Calculated properties

| Crystal | Symmetry | System | Theory | Remark | Result |
|---|---|---|---|---|---|
| polar orthorhombic (Pca21) ZrO2 with Sc on 3.12% of the cation sites and H on 1.56% of the anion sites | - | stress-free, one quasi-random Zr31ScO63H cell, uniform polarization reversal with the polar and spacer layers swapping roles | HSE06 on r²SCAN+rVV10 geometries | not checked against measurements; the band's highest image may be no saddle; may be too low, as this method's own top may lie elsewhere; another path to the same state is lower | switching barrier 50.9 meV per formula unit |
| the reaction IrCl(CO)3* → IrCl(CO)2* + CO* on Si-terminated IrSi(011) (axes b < a < c) precovered with 7.6 Cl per nm² | - | 1.57 nm² cell | harmonic transition-state theory on RPBE//rev-vdW-DF2 | the layer rearranges into a higher form than its reference, and a lower one may exist; may be too fast, as any rise to the separated fragments isn't counted | log10 of the reaction probability per collision from the gas (300 °C, if the layer doesn't block it) -28.9 |
| amorphous indium-gallium oxide (2:1 In:Ga) | - | Ga atom (bonded to 6 O; 3.67 Å from the defect) at an O vacancy holding one H (charge -1; as H on metal; the missing O was bonded to 2 In and 2 Ga; nearest metals In at 1.9 Å, Ga at 1.9 Å, Ga at 2.1 Å, In at 2.6 Å and Ga at 3.5 Å) | r²SCAN | not checked against measurements; a learned potential made the glass; metals trap two of the electrons, and in HSE06 such forms are almost never as stable as charge +1; without the cell's charged background, about 0.2 eV higher per unit of positive charge; with the core hole its sign may differ | initial-state Ga 1s binding-energy shift (relative to its element's mean in the defect-free film) -0.31 eV; initial-state Ga 1s binding-energy shift (relative to the same atom without the defect) 0.00 eV |
| MgO (magnesium oxide) | - | substitutional C on the O site, C3v-symmetric defect, net charge +4 | PBEsol at r²SCAN's lattice | - | mean distance from C to 3 O neighbours (for the defect's C) 1.460 Å |
| HF2⁻ attack on the Si-O bond of Si(OH)2-O in the Si(OH)2O(SiH2O)4 ring, a cluster model of SiO2, in water | - | 3 added explicit waters, c(etchant) = 1 mol/L, along the associative path | ωB97M-V/SMD//B3LYP-D4 | this method missed its lab check; no saddle was found, so a constrained structure stands in for it | Gibbs energy of the second transition state relative to the separated reactants (Si-O breaks and H transfer, 25 °C) 38.7 kJ/mol |
| bare monoclinic ZrO2(-111) | - | surface Zr atom (bonded to 5 O, and to F of the adsorbate; 1.0 Å below the adsorbate-free surface's top heavy atom) beside the adsorbed product of the step WF5* → WF4* + F* (earlier: WF6 dissociates at its bond to F), coverage 0.75 per nm² | r²SCAN on r²SCAN+rVV10 geometries | the product may have lower forms | Bader charge of Zr (ground state) 2.67 e; Bader charge of Zr (with the core hole, counting its charge) 2.71 e |
| amorphous ZrO2 between TiN(001) electrodes with 5.2 more O per nm² | - | N atom (bonded to 6 Ti at 2.12 to 2.27 Å; 2.9 Å from the defect's centre; 2.2 Å into the electrode from the electrode's outer plane) at O on N's site (in the electrode's outer plane) in a stack | r²SCAN | one small model of the interface | Bader charge of N (ground state) -1.79 e |
| sapphire (Al2O3) | - | C–Zr complex (C_O–Zr_Al), charge +1, atom: O with 3 Al at 1.81 to 2.11 Å and 1 Zr at 1.98 Å, 2.0 Å from the defect | HSE06 ΔSCF on r²SCAN geometries | such values missed their lab check | core-level O 1s binding-energy shift (relative to the perfect crystal) 0.24 eV |
| missing O atom near the SiO2-on-4H-SiC interface on the polar faces (model 4) | - | 5.1 Å into the amorphous SiO2 from interface 1, the Si face, (0001), of 4H-SiC against SiO2, total charge 0, reaction: Si-Si + a free H atom → Si• + H-Si, or a bridge of H | r²SCAN + harmonic transition-state theory | one path at one site in one model; may include a change elsewhere in the stack; only H's modes are counted; no tunnelling; not checked against measurements | kinetic isotope effect on the reverse rate, hydrogen over deuterium (at 125 °C) 4.5; kinetic isotope effect on the reverse rate, hydrogen over deuterium (at 400 °C) 2.3 |
| ScAl intermetallic | Pm-3m | unsupported nanowire of diameter 0.64 nm with its axis along [110], made, Al4Sc4 per period, 8 atoms in total | r²SCAN | this method missed its lab check on elements' work functions; magnetic here, unlike the bulk, perhaps spuriously | work function 3.22 eV |
| CaMgSi2O6 with an amorphous structure | - | one H2O molecule, at the transition state in the bottleneck of one simulation cell, centered 1.93 Å from the nearest atom of the unperturbed glass, shortest contact H···O 1.53 Å | r²SCAN+rVV10 | a learned potential made the glass; bonds of the glass change; for the intact gas, which may also react with the glass; a lower path may be missing | harmonic wavenumber of the guest with the glass held still (highest mode) 3060 cm-1; harmonic wavenumber of the guest with the glass held still (2nd highest mode) 2640 cm-1; harmonic wavenumber of the guest with the glass held still (3rd highest mode) 1570 cm-1; harmonic wavenumber of the guest with the glass held still (4th highest mode) 1030 cm-1; harmonic wavenumber of the guest with the glass held still (5th highest mode) 980 cm-1; harmonic wavenumber of the guest with the glass held still (6th highest mode) 840 cm-1 |
| O vacancy near the interface of amorphous SiO2 on monolayer MoS2 | - | interface 2, depth 4.0 Å into a-SiO2, 2 silicon neighbors | HSE06+D3(BJ) | one site in one model | net spin moment (charge state +2) 0.00 μB; shortest distance across the vacancy, Si-Si (charge state +2) 4.74 Å |